Computed values

Task: estimate the transition-state theory on optB88-vdW//r²SCAN+rVV10 result for the reaction C3H7Si* → C3H7* + Si* at a full inhibitor layer of trichloro(propyl)silane (bound by Si(nPr)Cl3 → SiC3H7* + 3 Cl*; 2.0 per nm²) on bare Mo(110) slab (surface cell area 1.54 nm²) (remark: r2SCAN+rVV10 missed its lab check on layers' densities and losses; other bonds change too).
Answer: Arrhenius activation energy of the forward reaction (250 °C) 1.80 eV, log10 of the rate constant of the forward reaction in s⁻¹ (250 °C) -4.0 and log10 of the forward rate per site in s⁻¹, ignoring the reverse reaction (250 °C) -4.0